Y<sub>2</sub>MgSe<sub>4</sub> (Fd-3m, No. 227), temperature: 300, mass of: Mg, mass: 200.6 by Boltzmann equation in r²SCAN, with Mg's mass set to 200.6 => directionally averaged κ<sub>L</sub> at 300 K from the r2SCAN phonon BTE with one element's mass altered 4.19 W/m-K, lattice thermal conductivity along the most conductive direction at 300 K (BTE, r2SCAN, atomic mass of one element changed) 4.19 W/m-K, smallest principal component of the lattice thermal conductivity tensor at 300 K from the Boltzmann transport equation with r²SCAN and a modified mass for one element 4.19 W/m-K, ratio of κ<sub>ph</sub> along the most conductive direction to that along the least conductive at 300 K with one element assigned a different mass (Boltzmann transport, r²SCAN meta-GGA) 1.00, orientationally averaged lattice thermal conductivity κ<sub>l</sub> at 300 K with monoisotopic elements and mass substitution on one species (Peierls–Boltzmann equation, r2SCAN) 4.26 W/m-K, r²SCAN BTE mode-averaged phonon linewidth normalized by frequency at 300 K with mass substitution on one element 1.39 %
CdAsP (C2), temperature: 300, mass of: As, mass: 165.7 by Boltzmann equation in r²SCAN+rVV10, with As's mass set to 165.7 => directionally averaged κ<sub>L</sub> at 300 K from the r2SCAN phonon BTE with one element's mass altered 3.77 W/m-K, lattice thermal conductivity along the most conductive direction at 300 K (BTE, r2SCAN, atomic mass of one element changed) 5.21 W/m-K, smallest principal component of the lattice thermal conductivity tensor at 300 K from the Boltzmann transport equation with r²SCAN and a modified mass for one element 2.99 W/m-K, ratio of κ<sub>ph</sub> along the most conductive direction to that along the least conductive at 300 K with one element assigned a different mass (Boltzmann transport, r²SCAN meta-GGA) 1.74, orientationally averaged lattice thermal conductivity κ<sub>l</sub> at 300 K with monoisotopic elements and mass substitution on one species (Peierls–Boltzmann equation, r2SCAN) 3.80 W/m-K, r²SCAN BTE mode-averaged phonon linewidth normalized by frequency at 300 K with mass substitution on one element 1.40 %
Mg3CdO4 (Pmn21), temperature: 300, mass of: Cd, mass: 24.3 by Boltzmann equation in r²SCAN+rVV10, with Cd's mass set to 24.3 => directionally averaged κ<sub>L</sub> at 300 K from the r2SCAN phonon BTE with one element's mass altered 38.72 W/m-K, lattice thermal conductivity along the most conductive direction at 300 K (BTE, r2SCAN, atomic mass of one element changed) 45.85 W/m-K, smallest principal component of the lattice thermal conductivity tensor at 300 K from the Boltzmann transport equation with r²SCAN and a modified mass for one element 34.40 W/m-K, ratio of κ<sub>ph</sub> along the most conductive direction to that along the least conductive at 300 K with one element assigned a different mass (Boltzmann transport, r²SCAN meta-GGA) 1.33, orientationally averaged lattice thermal conductivity κ<sub>l</sub> at 300 K with monoisotopic elements and mass substitution on one species (Peierls–Boltzmann equation, r2SCAN) 40.73 W/m-K, r²SCAN BTE mode-averaged phonon linewidth normalized by frequency at 300 K with mass substitution on one element 0.55 %
Mg<sub>2</sub>HgCdSe<sub>4</sub> (I-42m, No. 121), temperature: 300, mass of: Hg, mass: 63.5 by Boltzmann equation in r²SCAN+rVV10, with Hg's mass set to 63.5 => directionally averaged κ<sub>L</sub> at 300 K from the r2SCAN phonon BTE with one element's mass altered 3.18 W/m-K, lattice thermal conductivity along the most conductive direction at 300 K (BTE, r2SCAN, atomic mass of one element changed) 3.51 W/m-K, smallest principal component of the lattice thermal conductivity tensor at 300 K from the Boltzmann transport equation with r²SCAN and a modified mass for one element 2.53 W/m-K, ratio of κ<sub>ph</sub> along the most conductive direction to that along the least conductive at 300 K with one element assigned a different mass (Boltzmann transport, r²SCAN meta-GGA) 1.39, orientationally averaged lattice thermal conductivity κ<sub>l</sub> at 300 K with monoisotopic elements and mass substitution on one species (Peierls–Boltzmann equation, r2SCAN) 3.24 W/m-K, r²SCAN BTE mode-averaged phonon linewidth normalized by frequency at 300 K with mass substitution on one element 2.10 %
Sc3GaS6 (R3), temperature: 300, mass of: Ga, mass: 114.8 by Boltzmann equation in r²SCAN, with Ga's mass set to 114.8 => directionally averaged κ<sub>L</sub> at 300 K from the r2SCAN phonon BTE with one element's mass altered 1.21 W/m-K, lattice thermal conductivity along the most conductive direction at 300 K (BTE, r2SCAN, atomic mass of one element changed) 1.28 W/m-K, smallest principal component of the lattice thermal conductivity tensor at 300 K from the Boltzmann transport equation with r²SCAN and a modified mass for one element 1.17 W/m-K, ratio of κ<sub>ph</sub> along the most conductive direction to that along the least conductive at 300 K with one element assigned a different mass (Boltzmann transport, r²SCAN meta-GGA) 1.10, orientationally averaged lattice thermal conductivity κ<sub>l</sub> at 300 K with monoisotopic elements and mass substitution on one species (Peierls–Boltzmann equation, r2SCAN) 1.21 W/m-K, r²SCAN BTE mode-averaged phonon linewidth normalized by frequency at 300 K with mass substitution on one element 5.10 %
Cu<sub>2</sub>InGaTe<sub>4</sub> (I-4, No. 82), temperature: 300, mass of: Ga, mass: 27.0 by Boltzmann equation in r²SCAN+rVV10, with Ga's mass set to 27 => directionally averaged κ<sub>L</sub> at 300 K from the r2SCAN phonon BTE with one element's mass altered 8.32 W/m-K, lattice thermal conductivity along the most conductive direction at 300 K (BTE, r2SCAN, atomic mass of one element changed) 8.54 W/m-K, smallest principal component of the lattice thermal conductivity tensor at 300 K from the Boltzmann transport equation with r²SCAN and a modified mass for one element 7.89 W/m-K, ratio of κ<sub>ph</sub> along the most conductive direction to that along the least conductive at 300 K with one element assigned a different mass (Boltzmann transport, r²SCAN meta-GGA) 1.08, orientationally averaged lattice thermal conductivity κ<sub>l</sub> at 300 K with monoisotopic elements and mass substitution on one species (Peierls–Boltzmann equation, r2SCAN) 8.47 W/m-K, r²SCAN BTE mode-averaged phonon linewidth normalized by frequency at 300 K with mass substitution on one element 1.16 %
Mg<sub>3</sub>MoN<sub>4</sub> (Pmn2<sub>1</sub>, No. 31), temperature: 300, mass of: Mg, mass: 65.4 by Boltzmann equation in r²SCAN, with Mg's mass set to 65.4 => directionally averaged κ<sub>L</sub> at 300 K from the r2SCAN phonon BTE with one element's mass altered 31.64 W/m-K, lattice thermal conductivity along the most conductive direction at 300 K (BTE, r2SCAN, atomic mass of one element changed) 33.77 W/m-K, smallest principal component of the lattice thermal conductivity tensor at 300 K from the Boltzmann transport equation with r²SCAN and a modified mass for one element 28.48 W/m-K, ratio of κ<sub>ph</sub> along the most conductive direction to that along the least conductive at 300 K with one element assigned a different mass (Boltzmann transport, r²SCAN meta-GGA) 1.19, orientationally averaged lattice thermal conductivity κ<sub>l</sub> at 300 K with monoisotopic elements and mass substitution on one species (Peierls–Boltzmann equation, r2SCAN) 34.84 W/m-K, r²SCAN BTE mode-averaged phonon linewidth normalized by frequency at 300 K with mass substitution on one element 1.07 %
SrNb<sub>2</sub>O<sub>4</sub> (Pbcm, No. 57), temperature: 300, mass of: Sr, mass: 26.0 by Boltzmann equation in r²SCAN, with Sr's mass set to 26 => directionally averaged κ<sub>L</sub> at 300 K from the r2SCAN phonon BTE with one element's mass altered 29.66 W/m-K, lattice thermal conductivity along the most conductive direction at 300 K (BTE, r2SCAN, atomic mass of one element changed) 39.78 W/m-K, smallest principal component of the lattice thermal conductivity tensor at 300 K from the Boltzmann transport equation with r²SCAN and a modified mass for one element 11.13 W/m-K, ratio of κ<sub>ph</sub> along the most conductive direction to that along the least conductive at 300 K with one element assigned a different mass (Boltzmann transport, r²SCAN meta-GGA) 3.57, orientationally averaged lattice thermal conductivity κ<sub>l</sub> at 300 K with monoisotopic elements and mass substitution on one species (Peierls–Boltzmann equation, r2SCAN) 29.84 W/m-K, r²SCAN BTE mode-averaged phonon linewidth normalized by frequency at 300 K with mass substitution on one element 0.51 %
Sr<sub>3</sub>Ga<sub>2</sub>Ge<sub>4</sub>O<sub>14</sub> (C2, No. 5), temperature: 300, grain: 20, mass of: Sr, mass: 40.1 by Boltzmann equation in r²SCAN, with Sr's mass set to 40.1 => directionally averaged κ<sub>L</sub> at 300 K from the r2SCAN phonon BTE with one element's mass altered 1.98 W/m-K, lattice thermal conductivity along the most conductive direction at 300 K (BTE, r2SCAN, atomic mass of one element changed) 2.41 W/m-K, smallest principal component of the lattice thermal conductivity tensor at 300 K from the Boltzmann transport equation with r²SCAN and a modified mass for one element 1.60 W/m-K, ratio of κ<sub>ph</sub> along the most conductive direction to that along the least conductive at 300 K with one element assigned a different mass (Boltzmann transport, r²SCAN meta-GGA) 1.51, orientationally averaged lattice thermal conductivity κ<sub>l</sub> at 300 K with monoisotopic elements and mass substitution on one species (Peierls–Boltzmann equation, r2SCAN) 1.99 W/m-K, r²SCAN BTE mode-averaged phonon linewidth normalized by frequency at 300 K with mass substitution on one element 2.85 %
CaAl<sub>2</sub>O<sub>4</sub> (P2<sub>1</sub>/m, No. 11), temperature: 300, mass of: Ca, mass: 10.0 by Boltzmann equation in r²SCAN, with Ca's mass set to 10 => directionally averaged κ<sub>L</sub> at 300 K from the r2SCAN phonon BTE with one element's mass altered 25.66 W/m-K, lattice thermal conductivity along the most conductive direction at 300 K (BTE, r2SCAN, atomic mass of one element changed) 38.73 W/m-K, smallest principal component of the lattice thermal conductivity tensor at 300 K from the Boltzmann transport equation with r²SCAN and a modified mass for one element 15.29 W/m-K, ratio of κ<sub>ph</sub> along the most conductive direction to that along the least conductive at 300 K with one element assigned a different mass (Boltzmann transport, r²SCAN meta-GGA) 2.53, orientationally averaged lattice thermal conductivity κ<sub>l</sub> at 300 K with monoisotopic elements and mass substitution on one species (Peierls–Boltzmann equation, r2SCAN) 25.75 W/m-K, r²SCAN BTE mode-averaged phonon linewidth normalized by frequency at 300 K with mass substitution on one element 0.81 %
double perovskite Sr2ErNbO6, temperature: 300, mass of: Nb, mass: 180.9 by Boltzmann equation in r²SCAN, with Nb's mass set to 180.9 => directionally averaged κ<sub>L</sub> at 300 K from the r2SCAN phonon BTE with one element's mass altered 3.16 W/m-K, lattice thermal conductivity along the most conductive direction at 300 K (BTE, r2SCAN, atomic mass of one element changed) 3.31 W/m-K, smallest principal component of the lattice thermal conductivity tensor at 300 K from the Boltzmann transport equation with r²SCAN and a modified mass for one element 3.09 W/m-K, ratio of κ<sub>ph</sub> along the most conductive direction to that along the least conductive at 300 K with one element assigned a different mass (Boltzmann transport, r²SCAN meta-GGA) 1.07, orientationally averaged lattice thermal conductivity κ<sub>l</sub> at 300 K with monoisotopic elements and mass substitution on one species (Peierls–Boltzmann equation, r2SCAN) 3.16 W/m-K, r²SCAN BTE mode-averaged phonon linewidth normalized by frequency at 300 K with mass substitution on one element 3.30 %
La2MgTiO6 (P21/c), temperature: 300, mass of: La, mass: 300.0 by Boltzmann equation in r²SCAN, with La's mass set to 300 => directionally averaged κ<sub>L</sub> at 300 K from the r2SCAN phonon BTE with one element's mass altered 4.24 W/m-K, lattice thermal conductivity along the most conductive direction at 300 K (BTE, r2SCAN, atomic mass of one element changed) 4.83 W/m-K, smallest principal component of the lattice thermal conductivity tensor at 300 K from the Boltzmann transport equation with r²SCAN and a modified mass for one element 3.73 W/m-K, ratio of κ<sub>ph</sub> along the most conductive direction to that along the least conductive at 300 K with one element assigned a different mass (Boltzmann transport, r²SCAN meta-GGA) 1.30, orientationally averaged lattice thermal conductivity κ<sub>l</sub> at 300 K with monoisotopic elements and mass substitution on one species (Peierls–Boltzmann equation, r2SCAN) 4.26 W/m-K, r²SCAN BTE mode-averaged phonon linewidth normalized by frequency at 300 K with mass substitution on one element 2.54 %
Na<sub>3</sub>Si<sub>3</sub>N<sub>5</sub> (P-1, No. 2), temperature: 300, mass of: Si, mass: 142.4 by Boltzmann equation in r²SCAN, with Si's mass set to 142.4 => directionally averaged κ<sub>L</sub> at 300 K from the r2SCAN phonon BTE with one element's mass altered 8.24 W/m-K, lattice thermal conductivity along the most conductive direction at 300 K (BTE, r2SCAN, atomic mass of one element changed) 10.97 W/m-K, smallest principal component of the lattice thermal conductivity tensor at 300 K from the Boltzmann transport equation with r²SCAN and a modified mass for one element 5.96 W/m-K, ratio of κ<sub>ph</sub> along the most conductive direction to that along the least conductive at 300 K with one element assigned a different mass (Boltzmann transport, r²SCAN meta-GGA) 1.84, orientationally averaged lattice thermal conductivity κ<sub>l</sub> at 300 K with monoisotopic elements and mass substitution on one species (Peierls–Boltzmann equation, r2SCAN) 8.29 W/m-K, r²SCAN BTE mode-averaged phonon linewidth normalized by frequency at 300 K with mass substitution on one element 1.32 %
monoclinic Cu2CdGeSeS3 (Cm), temperature: 300, mass of: Ge, mass: 118.7 by Boltzmann equation in r²SCAN, with Ge's mass set to 118.7 => directionally averaged κ<sub>L</sub> at 300 K from the r2SCAN phonon BTE with one element's mass altered 4.83 W/m-K, lattice thermal conductivity along the most conductive direction at 300 K (BTE, r2SCAN, atomic mass of one element changed) 5.57 W/m-K, smallest principal component of the lattice thermal conductivity tensor at 300 K from the Boltzmann transport equation with r²SCAN and a modified mass for one element 3.90 W/m-K, ratio of κ<sub>ph</sub> along the most conductive direction to that along the least conductive at 300 K with one element assigned a different mass (Boltzmann transport, r²SCAN meta-GGA) 1.43, orientationally averaged lattice thermal conductivity κ<sub>l</sub> at 300 K with monoisotopic elements and mass substitution on one species (Peierls–Boltzmann equation, r2SCAN) 4.87 W/m-K, r²SCAN BTE mode-averaged phonon linewidth normalized by frequency at 300 K with mass substitution on one element 3.09 %
HgCd2O3 (C2/m), temperature: 300, mass of: Hg, mass: 24.0 by Boltzmann equation in r²SCAN, with Hg's mass set to 24 => directionally averaged κ<sub>L</sub> at 300 K from the r2SCAN phonon BTE with one element's mass altered 6.90 W/m-K, lattice thermal conductivity along the most conductive direction at 300 K (BTE, r2SCAN, atomic mass of one element changed) 9.32 W/m-K, smallest principal component of the lattice thermal conductivity tensor at 300 K from the Boltzmann transport equation with r²SCAN and a modified mass for one element 5.20 W/m-K, ratio of κ<sub>ph</sub> along the most conductive direction to that along the least conductive at 300 K with one element assigned a different mass (Boltzmann transport, r²SCAN meta-GGA) 1.79, orientationally averaged lattice thermal conductivity κ<sub>l</sub> at 300 K with monoisotopic elements and mass substitution on one species (Peierls–Boltzmann equation, r2SCAN) 6.96 W/m-K, r²SCAN BTE mode-averaged phonon linewidth normalized by frequency at 300 K with mass substitution on one element 3.87 %
CuTaO<sub>3</sub> (R-3c, No. 167), temperature: 300, mass of: Cu, mass: 6.9 by Boltzmann equation in r²SCAN, with Cu's mass set to 6.9 => directionally averaged κ<sub>L</sub> at 300 K from the r2SCAN phonon BTE with one element's mass altered 6.73 W/m-K, lattice thermal conductivity along the most conductive direction at 300 K (BTE, r2SCAN, atomic mass of one element changed) 7.33 W/m-K, smallest principal component of the lattice thermal conductivity tensor at 300 K from the Boltzmann transport equation with r²SCAN and a modified mass for one element 6.44 W/m-K, ratio of κ<sub>ph</sub> along the most conductive direction to that along the least conductive at 300 K with one element assigned a different mass (Boltzmann transport, r²SCAN meta-GGA) 1.14, orientationally averaged lattice thermal conductivity κ<sub>l</sub> at 300 K with monoisotopic elements and mass substitution on one species (Peierls–Boltzmann equation, r2SCAN) 6.74 W/m-K, r²SCAN BTE mode-averaged phonon linewidth normalized by frequency at 300 K with mass substitution on one element 4.53 %
Mg<sub>2</sub>HgZnSe<sub>4</sub> (I-42m, No. 121), temperature: 300, mass of: Hg, mass: 65.4 by Boltzmann equation in r²SCAN+rVV10, with Hg's mass set to 65.4 => directionally averaged κ<sub>L</sub> at 300 K from the r2SCAN phonon BTE with one element's mass altered 3.78 W/m-K, lattice thermal conductivity along the most conductive direction at 300 K (BTE, r2SCAN, atomic mass of one element changed) 3.97 W/m-K, smallest principal component of the lattice thermal conductivity tensor at 300 K from the Boltzmann transport equation with r²SCAN and a modified mass for one element 3.39 W/m-K, ratio of κ<sub>ph</sub> along the most conductive direction to that along the least conductive at 300 K with one element assigned a different mass (Boltzmann transport, r²SCAN meta-GGA) 1.17, orientationally averaged lattice thermal conductivity κ<sub>l</sub> at 300 K with monoisotopic elements and mass substitution on one species (Peierls–Boltzmann equation, r2SCAN) 3.86 W/m-K, r²SCAN BTE mode-averaged phonon linewidth normalized by frequency at 300 K with mass substitution on one element 1.58 %
Mg<sub>2</sub>ZnTe<sub>3</sub> (Cc, No. 9), temperature: 300, mass of: Zn, mass: 24.3 by Boltzmann equation in r²SCAN+rVV10, with Zn's mass set to 24.3 => directionally averaged κ<sub>L</sub> at 300 K from the r2SCAN phonon BTE with one element's mass altered 10.53 W/m-K, lattice thermal conductivity along the most conductive direction at 300 K (BTE, r2SCAN, atomic mass of one element changed) 11.36 W/m-K, smallest principal component of the lattice thermal conductivity tensor at 300 K from the Boltzmann transport equation with r²SCAN and a modified mass for one element 9.64 W/m-K, ratio of κ<sub>ph</sub> along the most conductive direction to that along the least conductive at 300 K with one element assigned a different mass (Boltzmann transport, r²SCAN meta-GGA) 1.18, orientationally averaged lattice thermal conductivity κ<sub>l</sub> at 300 K with monoisotopic elements and mass substitution on one species (Peierls–Boltzmann equation, r2SCAN) 10.90 W/m-K, r²SCAN BTE mode-averaged phonon linewidth normalized by frequency at 300 K with mass substitution on one element 0.86 %
K<sub>2</sub>SiN<sub>2</sub> (Ibam, No. 72), temperature: 300, mass of: K, mass: 7.0 by Boltzmann equation in r²SCAN, with K's mass set to 7 => directionally averaged κ<sub>L</sub> at 300 K from the r2SCAN phonon BTE with one element's mass altered 7.35 W/m-K, lattice thermal conductivity along the most conductive direction at 300 K (BTE, r2SCAN, atomic mass of one element changed) 17.07 W/m-K, smallest principal component of the lattice thermal conductivity tensor at 300 K from the Boltzmann transport equation with r²SCAN and a modified mass for one element 2.46 W/m-K, ratio of κ<sub>ph</sub> along the most conductive direction to that along the least conductive at 300 K with one element assigned a different mass (Boltzmann transport, r²SCAN meta-GGA) 6.94, orientationally averaged lattice thermal conductivity κ<sub>l</sub> at 300 K with monoisotopic elements and mass substitution on one species (Peierls–Boltzmann equation, r2SCAN) 7.38 W/m-K, r²SCAN BTE mode-averaged phonon linewidth normalized by frequency at 300 K with mass substitution on one element 3.19 %
HgCd2Se3 (Cc), temperature: 300, mass of: Hg, mass: 112.4 by Boltzmann equation in r²SCAN+rVV10, with Hg's mass set to 112.4 => directionally averaged κ<sub>L</sub> at 300 K from the r2SCAN phonon BTE with one element's mass altered 1.15 W/m-K, lattice thermal conductivity along the most conductive direction at 300 K (BTE, r2SCAN, atomic mass of one element changed) 1.23 W/m-K, smallest principal component of the lattice thermal conductivity tensor at 300 K from the Boltzmann transport equation with r²SCAN and a modified mass for one element 1.08 W/m-K, ratio of κ<sub>ph</sub> along the most conductive direction to that along the least conductive at 300 K with one element assigned a different mass (Boltzmann transport, r²SCAN meta-GGA) 1.14, orientationally averaged lattice thermal conductivity κ<sub>l</sub> at 300 K with monoisotopic elements and mass substitution on one species (Peierls–Boltzmann equation, r2SCAN) 1.15 W/m-K, r²SCAN BTE mode-averaged phonon linewidth normalized by frequency at 300 K with mass substitution on one element 5.42 %
chalcopyrite CdSiAs<sub>2</sub> (I-42d, No. 122), temperature: 300, grain: 20, mass of: Cd, mass: 24.3 by Boltzmann equation in r²SCAN+rVV10, with Cd's mass set to 24.3 => directionally averaged κ<sub>L</sub> at 300 K from the r2SCAN phonon BTE with one element's mass altered 15.47 W/m-K, lattice thermal conductivity along the most conductive direction at 300 K (BTE, r2SCAN, atomic mass of one element changed) 16.31 W/m-K, smallest principal component of the lattice thermal conductivity tensor at 300 K from the Boltzmann transport equation with r²SCAN and a modified mass for one element 13.81 W/m-K, ratio of κ<sub>ph</sub> along the most conductive direction to that along the least conductive at 300 K with one element assigned a different mass (Boltzmann transport, r²SCAN meta-GGA) 1.18, orientationally averaged lattice thermal conductivity κ<sub>l</sub> at 300 K with monoisotopic elements and mass substitution on one species (Peierls–Boltzmann equation, r2SCAN) 15.56 W/m-K, r²SCAN BTE mode-averaged phonon linewidth normalized by frequency at 300 K with mass substitution on one element 0.70 %
B6As (R-3m), temperature: 300, mass of: As, mass: 300.0 by Boltzmann equation in r²SCAN, with As's mass set to 300 => directionally averaged κ<sub>L</sub> at 300 K from the r2SCAN phonon BTE with one element's mass altered 101.77 W/m-K, lattice thermal conductivity along the most conductive direction at 300 K (BTE, r2SCAN, atomic mass of one element changed) 106.71 W/m-K, smallest principal component of the lattice thermal conductivity tensor at 300 K from the Boltzmann transport equation with r²SCAN and a modified mass for one element 91.88 W/m-K, ratio of κ<sub>ph</sub> along the most conductive direction to that along the least conductive at 300 K with one element assigned a different mass (Boltzmann transport, r²SCAN meta-GGA) 1.16, orientationally averaged lattice thermal conductivity κ<sub>l</sub> at 300 K with monoisotopic elements and mass substitution on one species (Peierls–Boltzmann equation, r2SCAN) 111.98 W/m-K, r²SCAN BTE mode-averaged phonon linewidth normalized by frequency at 300 K with mass substitution on one element 0.23 %
Ca<sub>2</sub>Hf<sub>7</sub>O<sub>16</sub> (R-3, No. 148), temperature: 300, grain: 20, mass of: Ca, mass: 87.6 by Boltzmann equation in r²SCAN, with Ca's mass set to 87.6 => directionally averaged κ<sub>L</sub> at 300 K from the r2SCAN phonon BTE with one element's mass altered 4.64 W/m-K, lattice thermal conductivity along the most conductive direction at 300 K (BTE, r2SCAN, atomic mass of one element changed) 4.67 W/m-K, smallest principal component of the lattice thermal conductivity tensor at 300 K from the Boltzmann transport equation with r²SCAN and a modified mass for one element 4.62 W/m-K, ratio of κ<sub>ph</sub> along the most conductive direction to that along the least conductive at 300 K with one element assigned a different mass (Boltzmann transport, r²SCAN meta-GGA) 1.01, orientationally averaged lattice thermal conductivity κ<sub>l</sub> at 300 K with monoisotopic elements and mass substitution on one species (Peierls–Boltzmann equation, r2SCAN) 4.65 W/m-K, r²SCAN BTE mode-averaged phonon linewidth normalized by frequency at 300 K with mass substitution on one element 2.86 %
YGa<sub>3</sub>N<sub>4</sub> (Cm, No. 8), temperature: 300, mass of: Ga, mass: 27.0 by Boltzmann equation in r²SCAN, with Ga's mass set to 27 => directionally averaged κ<sub>L</sub> at 300 K from the r2SCAN phonon BTE with one element's mass altered 27.28 W/m-K, lattice thermal conductivity along the most conductive direction at 300 K (BTE, r2SCAN, atomic mass of one element changed) 40.66 W/m-K, smallest principal component of the lattice thermal conductivity tensor at 300 K from the Boltzmann transport equation with r²SCAN and a modified mass for one element 18.53 W/m-K, ratio of κ<sub>ph</sub> along the most conductive direction to that along the least conductive at 300 K with one element assigned a different mass (Boltzmann transport, r²SCAN meta-GGA) 2.19, orientationally averaged lattice thermal conductivity κ<sub>l</sub> at 300 K with monoisotopic elements and mass substitution on one species (Peierls–Boltzmann equation, r2SCAN) 27.54 W/m-K, r²SCAN BTE mode-averaged phonon linewidth normalized by frequency at 300 K with mass substitution on one element 0.60 %
BaNb<sub>8</sub>O<sub>14</sub> (Pbam, No. 55), temperature: 300, mass of: Nb, mass: 180.9 by Boltzmann equation in r²SCAN, with Nb's mass set to 180.9 => directionally averaged κ<sub>L</sub> at 300 K from the r2SCAN phonon BTE with one element's mass altered 6.57 W/m-K, lattice thermal conductivity along the most conductive direction at 300 K (BTE, r2SCAN, atomic mass of one element changed) 8.06 W/m-K, smallest principal component of the lattice thermal conductivity tensor at 300 K from the Boltzmann transport equation with r²SCAN and a modified mass for one element 4.99 W/m-K, ratio of κ<sub>ph</sub> along the most conductive direction to that along the least conductive at 300 K with one element assigned a different mass (Boltzmann transport, r²SCAN meta-GGA) 1.62, orientationally averaged lattice thermal conductivity κ<sub>l</sub> at 300 K with monoisotopic elements and mass substitution on one species (Peierls–Boltzmann equation, r2SCAN) 6.64 W/m-K, r²SCAN BTE mode-averaged phonon linewidth normalized by frequency at 300 K with mass substitution on one element 1.24 %
Ca<sub>2</sub>OSe (Pmmn, No. 59), temperature: 300, mass of: Ca, mass: 24.3 by Boltzmann equation in r²SCAN, with Ca's mass set to 24.3 => directionally averaged κ<sub>L</sub> at 300 K from the r2SCAN phonon BTE with one element's mass altered 6.82 W/m-K, lattice thermal conductivity along the most conductive direction at 300 K (BTE, r2SCAN, atomic mass of one element changed) 9.90 W/m-K, smallest principal component of the lattice thermal conductivity tensor at 300 K from the Boltzmann transport equation with r²SCAN and a modified mass for one element 4.54 W/m-K, ratio of κ<sub>ph</sub> along the most conductive direction to that along the least conductive at 300 K with one element assigned a different mass (Boltzmann transport, r²SCAN meta-GGA) 2.18, orientationally averaged lattice thermal conductivity κ<sub>l</sub> at 300 K with monoisotopic elements and mass substitution on one species (Peierls–Boltzmann equation, r2SCAN) 6.96 W/m-K, r²SCAN BTE mode-averaged phonon linewidth normalized by frequency at 300 K with mass substitution on one element 1.66 %
BaMgF4 (Cmc21), temperature: 300, mass of: Ba, mass: 40.1 by Boltzmann equation in r²SCAN, with Ba's mass set to 40.1 => directionally averaged κ<sub>L</sub> at 300 K from the r2SCAN phonon BTE with one element's mass altered 2.23 W/m-K, lattice thermal conductivity along the most conductive direction at 300 K (BTE, r2SCAN, atomic mass of one element changed) 2.71 W/m-K, smallest principal component of the lattice thermal conductivity tensor at 300 K from the Boltzmann transport equation with r²SCAN and a modified mass for one element 1.60 W/m-K, ratio of κ<sub>ph</sub> along the most conductive direction to that along the least conductive at 300 K with one element assigned a different mass (Boltzmann transport, r²SCAN meta-GGA) 1.69, orientationally averaged lattice thermal conductivity κ<sub>l</sub> at 300 K with monoisotopic elements and mass substitution on one species (Peierls–Boltzmann equation, r2SCAN) 2.23 W/m-K, r²SCAN BTE mode-averaged phonon linewidth normalized by frequency at 300 K with mass substitution on one element 5.52 %
Sc<sub>2</sub>GaP (Cmcm, No. 63), temperature: 300, grain: 20, mass of: Ga, mass: 209.0 by Boltzmann equation in r²SCAN+rVV10, with Ga's mass set to 209 (remark: without scattering by electrons; metallic, and in good metals electrons carry most of the heat; the lattice part leaves out scattering by electrons, so may be too high) => directionally averaged κ<sub>L</sub> at 300 K from the r2SCAN phonon BTE with one element's mass altered 10.06 W/m-K, lattice thermal conductivity along the most conductive direction at 300 K (BTE, r2SCAN, atomic mass of one element changed) 13.89 W/m-K, smallest principal component of the lattice thermal conductivity tensor at 300 K from the Boltzmann transport equation with r²SCAN and a modified mass for one element 3.96 W/m-K, ratio of κ<sub>ph</sub> along the most conductive direction to that along the least conductive at 300 K with one element assigned a different mass (Boltzmann transport, r²SCAN meta-GGA) 3.51, orientationally averaged lattice thermal conductivity κ<sub>l</sub> at 300 K with monoisotopic elements and mass substitution on one species (Peierls–Boltzmann equation, r2SCAN) 10.24 W/m-K, BTE-calculated LTC along the a axis at 300 K using r2SCAN with one element assigned a different mass 12.34 W/m-K
Ca<sub>3</sub>Pb<sub>2</sub>Ga<sub>2</sub>SiO<sub>12</sub> (I4<sub>1</sub>/acd, No. 142), temperature: 300, mass of: Pb, mass: 118.7 by Boltzmann equation in r²SCAN, with Pb's mass set to 118.7 => directionally averaged κ<sub>L</sub> at 300 K from the r2SCAN phonon BTE with one element's mass altered 3.91 W/m-K, lattice thermal conductivity along the most conductive direction at 300 K (BTE, r2SCAN, atomic mass of one element changed) 4.40 W/m-K, smallest principal component of the lattice thermal conductivity tensor at 300 K from the Boltzmann transport equation with r²SCAN and a modified mass for one element 3.66 W/m-K, ratio of κ<sub>ph</sub> along the most conductive direction to that along the least conductive at 300 K with one element assigned a different mass (Boltzmann transport, r²SCAN meta-GGA) 1.20, orientationally averaged lattice thermal conductivity κ<sub>l</sub> at 300 K with monoisotopic elements and mass substitution on one species (Peierls–Boltzmann equation, r2SCAN) 3.92 W/m-K, r²SCAN BTE mode-averaged phonon linewidth normalized by frequency at 300 K with mass substitution on one element 1.61 %
MgBe<sub>2</sub>Se<sub>3</sub> (Cc, No. 9), temperature: 300, mass of: Be, mass: 79.0 by Boltzmann equation in r²SCAN, with Be's mass set to 79 => directionally averaged κ<sub>L</sub> at 300 K from the r2SCAN phonon BTE with one element's mass altered 10.16 W/m-K, lattice thermal conductivity along the most conductive direction at 300 K (BTE, r2SCAN, atomic mass of one element changed) 10.48 W/m-K, smallest principal component of the lattice thermal conductivity tensor at 300 K from the Boltzmann transport equation with r²SCAN and a modified mass for one element 9.82 W/m-K, ratio of κ<sub>ph</sub> along the most conductive direction to that along the least conductive at 300 K with one element assigned a different mass (Boltzmann transport, r²SCAN meta-GGA) 1.07, orientationally averaged lattice thermal conductivity κ<sub>l</sub> at 300 K with monoisotopic elements and mass substitution on one species (Peierls–Boltzmann equation, r2SCAN) 10.37 W/m-K, r²SCAN BTE mode-averaged phonon linewidth normalized by frequency at 300 K with mass substitution on one element 0.70 %
CaIn<sub>2</sub>O<sub>4</sub> (Pnma, No. 62), temperature: 300, mass of: Ca, mass: 87.6 by Boltzmann equation in r²SCAN, with Ca's mass set to 87.6 => directionally averaged κ<sub>L</sub> at 300 K from the r2SCAN phonon BTE with one element's mass altered 3.41 W/m-K, lattice thermal conductivity along the most conductive direction at 300 K (BTE, r2SCAN, atomic mass of one element changed) 5.58 W/m-K, smallest principal component of the lattice thermal conductivity tensor at 300 K from the Boltzmann transport equation with r²SCAN and a modified mass for one element 2.31 W/m-K, ratio of κ<sub>ph</sub> along the most conductive direction to that along the least conductive at 300 K with one element assigned a different mass (Boltzmann transport, r²SCAN meta-GGA) 2.42, orientationally averaged lattice thermal conductivity κ<sub>l</sub> at 300 K with monoisotopic elements and mass substitution on one species (Peierls–Boltzmann equation, r2SCAN) 3.43 W/m-K, r²SCAN BTE mode-averaged phonon linewidth normalized by frequency at 300 K with mass substitution on one element 3.35 %
CuCdAuSiTe4 (I-4), temperature: 300, mass of: Au, mass: 107.9 by Boltzmann equation in r²SCAN+rVV10, with Au's mass set to 107.9 => directionally averaged κ<sub>L</sub> at 300 K from the r2SCAN phonon BTE with one element's mass altered 0.71 W/m-K, lattice thermal conductivity along the most conductive direction at 300 K (BTE, r2SCAN, atomic mass of one element changed) 0.78 W/m-K, smallest principal component of the lattice thermal conductivity tensor at 300 K from the Boltzmann transport equation with r²SCAN and a modified mass for one element 0.59 W/m-K, ratio of κ<sub>ph</sub> along the most conductive direction to that along the least conductive at 300 K with one element assigned a different mass (Boltzmann transport, r²SCAN meta-GGA) 1.32, orientationally averaged lattice thermal conductivity κ<sub>l</sub> at 300 K with monoisotopic elements and mass substitution on one species (Peierls–Boltzmann equation, r2SCAN) 0.72 W/m-K, r²SCAN BTE mode-averaged phonon linewidth normalized by frequency at 300 K with mass substitution on one element 6.44 %